At the GW (G0W0@PBEsol) level, orthorhombic KLaSn$_2$O$_6$ [Imm2, no. 44] (at the lattice parameters of KLaTi$_2$O$_6$) shows a theoretical smallest direct gap of 5.065 eV.